1. AlVCl6 (R-3): AM05 (remark: doubtful: it includes the strain energy of another functional's geometry) mixing enthalpy with respect to R-3c VCl3 and R-3c AlCl3 21.99 meV/atom